Computed values

[HSE06@PBE] B6As (R-3m): computed widest gap near the Fermi level = 3.407 eV, computed gap between filled and empty levels = 3.407 eV [experiment: band gap = 3.2 eV]
[optB88-vdW] Ti5C2N3 (C2/m), (100) surface, 13.4 Å film: work function = 3.5 eV
[SevenNet-0 (machine-learned potential)] HfZrS3O (Amm2, No. 38): energy of formation = -1.9 eV per atom
[MACE-MPA-0 (machine-learned potential)] Mg4Zn3O7 (001) (C2/m, No. 12), 13.4 Å thick film: surface energy = 1.1 J/m²
[MS2] GaAlPSb (R3m, No. 160), neutral aluminum-on-phosphorus antisite defect, simulation box of 28 atoms: density of states within about 0.4 eV of the Fermi level = 0.208 states/eV per atom
[GGA-PBE] vanadium disilicide, slab model of the (0001) surface, about 8 Å thick, with tantalum in place of the outermost vanadium (remark: doubtful): mean distance to the nearest neighbour = 2.520 Å, height between the outermost atoms = 6.551 Å, distance from a replaced site to the nearest atom of the rest of the film = 2.544 Å
[mBJ] AlInGa2O6 (R3): mean electron mass = 0.34 electron masses
[GGA-PBE] HfWO4 (010) (Pmmm, No. 47), 3.4 Å thick film: work function = 4.6 eV
[GGA-PBE] ordered Sn0.5Ge0.5O2 (Pmn2_1, No. 31): density = 6.345 g/cm³, mean distance to the nearest neighbour = 1.962 Å, lattice constant a = 3.090 Å, lattice constant b = 9.337 Å, lattice constant c = 4.633 Å, mean distance from Ge to its 6 nearest neighbours = 1.948 Å
[AM05] TiCoNiSi6 (P3m1, No. 156), neutral cobalt-on-silicon antisite defect (next to 3 Co, 6 Si and 1 Ti), simulation box of 36 atoms: density of states within about 0.4 eV of the Fermi level = 0.406 states/eV per atom
[GGA-PBE] ordered Ga0.2Al0.8P (I-4, No. 82), neutral aluminum monovacancy, 30-site supercell, all Δμ = 0 relative to the elemental phases: defect formation energy = 5.1 eV
[SevenNet-l3i5 (machine-learned potential)] C49-titanium disilicide (001), 7.2 Å thick film: surface energy = 1.8 J/m²
[GGA-PBE] In2CO (P3m1, No. 156): bulk modulus = 96 GPa
[GGA-PBEsol] Sc2ZrAs2S2 (Pmmm, No. 47), selenium-for-sulfur substitution (next to 2 Sc and 2 Zr), sublattice concentration 1/8: lattice constant a = 5.197 Å, lattice constant b = 5.263 Å, lattice constant c = 5.321 Å, mean distance from the doped site to its 4 nearest neighbours = 2.706 Å, change in volume per atom = 0.783 %
[GGA-PBE] SnSi3 (P3m1), (11-20) surface, 4.0 Å film, hydrogen-capped (remark: doubtful: it includes the strain energy of another functional's geometry): surface energy relative to the bulk and H2 molecules = 0.061 J/m²
[PET-OMat-S (machine-learned potential)] FeCoNi (P3m1): shear modulus (Hill average) = 56.37 GPa, Young's modulus (Hill average) = 152.1 GPa, elastic constant C11 = 289.3 GPa, elastic constant C12 = 138.9 GPa, elastic constant C13 = 84.43 GPa, elastic constant C33 = 316.0 GPa [experiment: FeCoNi (Fm-3m): shear modulus = 60 GPa (polycrystal); FeCoNi (fcc, Fm-3m): Young's modulus = 162.3 GPa (tensile test)]
[r²SCAN] CsRbO2 (Imm2), (100) surface, 4.2 Å film: ionization potential = 2.0 eV
[GGA-PBE] stannite CZTSe, neutral copper monovacancy, simulation box of 32 atoms: mean outward shift of the defect site's first shell of neighbours = -0.084 Å, largest shift of a host atom = 0.122 Å
[PBE+D3(BJ)] VW2NbS8 (Pmm2, No. 25), neutral sulfur monovacancy (site 4 of 4), simulation box of 24 atoms: mean outward shift of the defect site's first shell of neighbours = 0.173 Å, largest shift of a host atom = 0.473 Å
[r2SCAN+D3(BJ)] InGa4Al3Sb8 (Pm, No. 6) (remark: doubtful: it includes the strain energy of another functional's geometry): energy of formation = -0.2 eV per atom
[DFT-LDA] rock-salt ZrN (Fm-3m), F substituting for N, 1 in 16 (remark: doubtful: it includes the strain energy of another functional's geometry): substitution energy = 0.6 eV
[DFT-LDA] 3R-MoSSe (R3m, No. 160): volume = 18 Å³ per atom
[GGA-PBEsol] PdNi2 (010) (Immm, No. 71), 7.0 Å thick film: net moment = 0.6 μB per atom
[MACE-MPA-0 (machine-learned potential)] MnHg2S3 (I-4m2), Se substituting for S (next to 2 Hg and 2 Mn), 1 in 12: substitution energy = 0.1 eV
[r²SCAN] NaTlO2 (R-3m), N substituting for O, 1 in 14: substitution energy = 4.7 eV
[GGA-PBEsol] PbSbS2Br (C2/m, No. 12), phosphorus-for-sulfur substitution (4-fold site), sublattice concentration 1/12: substitution energy = 1.7 eV
[revPBE] TaVNbTe6 (Cm, No. 8): density of states within about 0.4 eV of the Fermi level = 0.452 states/eV per atom
[GGA-PBE] LiSr2Ge3 (Pnnm), (010) surface, 17.6 Å film: density of states within about 0.2 eV of the Fermi level = 0.190 states/eV per atom
[r²SCAN] Ti2HfCN2 (Imm2, No. 44): energy of formation = -1.7 eV per atom
[PBE+D3(BJ)] NbSeTe (Cm), neutral Te-on-Nb antisite (next to 2 Se and 4 Te), 27-atom cell, from the pure elements: defect formation energy = 3.8 eV
[r²SCAN] CuCrBr4 (P2/m, No. 10), selenium-for-bromine substitution (next to 1 Cr and 2 Cu), sublattice concentration 1/16 (remark: doubtful: it includes the strain energy of another functional's geometry): substitution energy = 0.8 eV
[r²SCAN] LaIrGe3 (100) (I4mm, No. 107), 6.6 Å thick film: work function = 4.1 eV